DFT results

Within rev-vdW-DF2, the (110) facet of MoRh4 in I4/m (8.5 Å slab) is found to have a work function of 4.82 eV.
The (100) facet of WMo in P4/nmm (6.7 Å slab) was studied in PBEsol, where its work function equals 4.85 eV.
Within r2SCAN, the (11-20) facet of Zr4ZnGaC2 in P-6m2 (6.6 Å slab) is found to have a work function of 2.94 eV.
The (110) facet of Ta2RuNiSn2 in I-42d (8.6 Å slab) was studied in r2SCAN, where its work function equals 4.42 eV.
Within PBEsol, a (110) slab of CaLaS2 (thickness ≈ 12 Å, indexed as {100} in the underlying cubic cell, Mg substituted for the outermost Ca) is found to have a work function of 2.64 eV.
Within LDA, the (11-20) surface of Sc3Zn2Ga in P-3m1 (7.0 Å film) is found to have a work function of 4.09 eV.
The (001) facet of PaCl4 in I41/amd (5.6 Å slab) was studied in PBEsol (remark: doubtful), where its work function equals 4.40 eV.
The (11-20) facet of Y4SeS2 in R-3m (5.8 Å slab) was studied in BEEF-vdW, where its work function equals 3.08 eV.
The (0001) facet of Ta2Mo5 in R-3m (6.4 Å slab) was studied in r2SCAN, where its work function equals 3.96 eV.
Within r2SCAN, the (11-20) surface of Ag6Al in R-3 (11.3 Å film) is found to have a work function of 4.14 eV.
The (001) facet of Ta4Pd in Fmmm (11.1 Å slab) was studied in HISS, where its work function equals 5.22 eV.
Within r2SCAN, the (010) facet of W2MoVO8 in Cmm2 (10.2 Å slab) is found to have a work function of 5.46 eV.
The (010) facet of Pd4Te in Fdd2 (13.2 Å slab) was studied in r2SCAN, where its work function equals 4.69 eV.
The (110) facet of MgZr in P4/nmm (10.8 Å slab) was studied in r2SCAN, where its work function equals 3.54 eV.
Within HISS+SOC, the (010) facet of La5FeAg2 in Pbam (12.2 Å slab) is found to have a work function of 3.08 eV.
Within HSE06, the (100) facet of tetragonal Heusler Rh2CoSb (7.9 Å slab) is found to have a work function of 4.49 eV.